Calculated properties

Crystal	Symmetry	Functional	Result	measured
tetragonal W2Tc5Ge2	#139	DFT-PBEsol	density 12.95 g/cm³; formation energy with respect to competing phases 21 meV per atom; total DOS at the Fermi energy 0.58 per eV per atom	-
monoclinic Na4NiO3	#9	r2SCAN+U	density 2.86 g/cm³; formation energy with respect to competing phases 34 meV per atom	-
sodium niobium oxide (phase Q)	-	DFT-r2SCAN	density 4.58 g/cm³; formation energy with respect to competing phases -49 meV per atom; cohesive energy per atom 5.95 eV atom⁻¹	NaNbO3 (orthorhombic, Pbcm): density = 4.55 g/cm³
cubic Ba3AgBi4O12	#229	DFT-r2SCAN	density 8.01 g/cm³; formation energy with respect to competing phases 51 meV per atom; cohesive energy per atom 4.24 eV atom⁻¹; total DOS at the Fermi energy 0.10 per eV per atom	-
cubic TiMn	#221	DFT-r2SCAN	density 6.14 g/cm³; formation energy with respect to competing phases -21 meV per atom; cohesive energy per atom 4.08 eV atom⁻¹; total DOS at the Fermi energy 0.87 per eV per atom	-
huntite-type yttrium gallium borate	-	r2SCAN+rVV10	density 4.66 g/cm³; formation energy with respect to competing phases 10 meV per atom; cohesive energy per atom 6.29 eV atom⁻¹	-
InGa3	Pm-3m	r2SCAN+rVV10	density 6.81 g/cm³; formation energy with respect to competing phases 131 meV per atom; cohesive energy per atom 2.80 eV atom⁻¹; total DOS at the Fermi energy 0.38 per eV per atom	-
rhombohedral BaPbLuTaO6	#146	DFT-r2SCAN	density 9.02 g/cm³; formation energy with respect to competing phases 12 meV per atom; cohesive energy per atom 6.46 eV atom⁻¹	-